According to r²SCAN+SOC, C18H20N2O14S2 [P-1] has an energy separation of the spin-split valence bands of 0.00 meV, a linear spin-splitting coefficient for holes of 0.00 eV Å, a SOC-induced conduction-band spin splitting of 0.00 meV and a linear spin-splitting coefficient of the conduction band of 0.00 eV Å.
According to hybrid DFT (HSE06), monoclinic CsCu$_{2}$RbS$_{2}$ [P2$_{1}$/m] has a computed minimum direct band gap of 2.65 eV and a computed E$_{g}$ (with SOC) of 2.64 eV.
According to r²SCAN+rVV10, monoclinic Br$_{3}$Cl$_{2}$FK$_{6}$ [C2/m] has a hole effective mass along the a axis of 2.7 m_0, a m$_{h}$* along b of 2.8 m_0 and an effective hole mass along the ab-plane normal of 31 m_0.
According to DFT (r2SCAN), orthorhombic TiW [Pmmn] has a Fermi-level density of states g(E$_{F}$) in the presence of SOC of 1.02 per eV per atom and a cohesive energy with SOC of 6.12 eV per atom.
At the r²SCAN+rVV10 level, orthorhombic AuBr$_{2}$Cl$_{2}$K$_{2}$ [Fmmm] shows a m$_{e}$*[010] of 0.81 m_0 and an effective mass of electrons along the crystallographic c axis of 0.93 m_0.
At the r²SCAN+U level, tetragonal CaMg$_{6}$MnO$_{8}$ [P4/mmm] shows an unsigned quadrupole coupling constant (QCC) of Mn of 27.7 MHz and a Mn NQR frequency ν$_{NQR}$ (highest line) of 8.31 MHz.
According to hybrid DFT (HSE06), BeIBr [Ima2] has a computed E$_{g}$ of 5.5 eV.
At the r²SCAN+rVV10 shifted to the HSE06 gap level, SiTe2 [P21/c] shows a computed onset–gap separation (E$_{onset}$ − E$_{gap}$) of 0.45 eV, a photon energy hν at the 10 per micron onset of direct absorption of 2.38 eV, an α$_{direct}$ at λ = 589 nm of 2.7 per μm and a maximum theoretical PV efficiency for a 0.5-micrometer-thick absorber (direct absorption only) of 18.9 %.
At the DFT (r2SCAN) level, monoclinic CFe$_{4}$Zn [C2/c] shows an average volume per atom of 11 Å³ per atom.
At the DFT (r2SCAN) level, hexagonal B$_{6}$Co$_{19}$Nd$_{5}$ [P6/mmm] shows a plasma energy of 1.78 eV, a root mean square (RMS) electron velocity on the Fermi surface of 1.75 ×10⁵ m/s, a ρ$_{0}$ × λ of 32.7 ×10⁻¹⁶ Ω m², a plasma frequency along the direction where it is lowest of 1.64 eV, a maximum plasma frequency of 1.85 eV and a ρλ along the most favorable axis of 28.4 ×10⁻¹⁶ Ω m².
According to r²SCAN+U, Ba2Co2AlF11 [P32] has a distance to the convex hull of 32 meV/atom and a theoretical density of 4.78 g/cm³.
According to r²SCAN shifted to the HSE06 gap, Cs3RbAu4 [Pmmm] has a computed onset–gap separation (E$_{onset}$ − E$_{gap}$) of 0.89 eV, a photon energy hν at the 10 per micron onset of direct absorption of 2.21 eV, an α$_{direct}$ at λ = 589 nm of 7.9 per μm and a maximum theoretical PV efficiency for a 0.5-micrometer-thick absorber (direct absorption only) of 10.5 %.